Computed values

When SiGe (Cm) is calculated with PBEsol, the formation energy is 0.01 eV atom⁻¹.
When Pd2GeSi (P4/mmm) is calculated with PBEsol, the formation energy is -0.32 eV atom⁻¹.
When LaY5Al2O12 (Cm) is calculated with SevenNet-0 (machine-learned potential), the formation energy is -3.44 eV atom⁻¹.
We ran PBEsol on RuCoNiGe6 (C2/m) and found that its formation energy is -0.18 eV atom⁻¹.
We ran PBE on Bi4Nb2Te5Se (P3m1) (remark: doubtful: it includes the strain energy of another functional's geometry) and found that its formation energy is 0.00 eV atom⁻¹.
When Si2GeN4 (P2_1/m) is calculated with revPBE (remark: doubtful: it includes the strain energy of another functional's geometry), the formation energy is -0.51 eV atom⁻¹.
We ran WC on MnPtNi2 (Pmmm) (remark: doubtful: it includes the strain energy of another functional's geometry) and found that its formation energy is -0.08 eV atom⁻¹.
We ran MACE-MPA-0 (machine-learned potential) on Cu2CoAg (Pmmm) and found that its formation energy is 0.22 eV atom⁻¹.
We ran PBE on Li2GeS3 (Cc) and found that its formation energy is -0.91 eV atom⁻¹.
We ran r2SCAN+SOC on Y4IrCuZn2 (R-3m) (remark: doubtful: it includes the strain energy of another functional's geometry) and found that its formation energy is -0.51 eV atom⁻¹.
We ran LDA on SbNbSe4 (P-6m2) and found that its formation energy is -0.39 eV atom⁻¹.
When Mn3V2O8 (Cmce) is calculated with PBE+U, the formation energy is -2.28 eV atom⁻¹.
We ran PBEsol on Nb3InN4 (Pm-3m) and found that its formation energy is -0.63 eV atom⁻¹.
We ran PBE on CoPtCu6 (P-6m2) and found that its formation energy is 0.05 eV atom⁻¹.
When Ba2Fe4P3Br3 (Amm2) is calculated with PBEsol, the formation energy is -0.66 eV atom⁻¹.
When LaTe (P6_3mc) is calculated with r²SCAN, the formation energy is -1.22 eV atom⁻¹. In the lab, LaTe (Fm-3m) shows a formation enthalpy of -279.2 kJ/mol (298 K, Knudsen effusion mass spectrometry).
We ran PBEsol on ScZnAlO4 (R3m) and found that its formation energy is -2.54 eV atom⁻¹.
We ran r²SCAN on BaCdAsF (P4/nmm) (remark: doubtful: it includes the strain energy of another functional's geometry) and found that its formation energy is -2.10 eV atom⁻¹.
When Zr2Co2In (P4/mbm) is calculated with PET-OMat-S (machine-learned potential), the formation energy is -0.37 eV atom⁻¹.
We ran rVV10 on SbBN2 (P-6m2) and found that its formation energy is 1.44 eV atom⁻¹.
When MnFe2Pt4Ni5 (Pmmm) is calculated with SevenNet-l3i5 (machine-learned potential), the formation energy is -0.21 eV atom⁻¹.
When HfSiCSn (Pmm2) is calculated with PBE, the formation energy is 0.40 eV atom⁻¹.
We ran PW91 on Sn3ZrPtS7 (I4mm) (remark: doubtful: it includes the strain energy of another functional's geometry) and found that its formation energy is -0.45 eV atom⁻¹.
We ran PBE on LiSbSe2 (Cmme) and found that its formation energy is -0.62 eV atom⁻¹.